Simulation summary

| Compound | Space group | System | Functional | Result |
|---|---|---|---|---|
| triclinic Zn6S2Te3Se | P1 | - | Stillinger-Weber (force field) | transverse speed of sound in a polycrystal 2.564 km/s; elastic Debye temperature 294.0 K |
| Pd3Te2 | - | film with its surfaces parallel to the (010) planes, ≈11-Å-thick layer | HSE06 hybrid DFT | computed band gap 0.00 eV |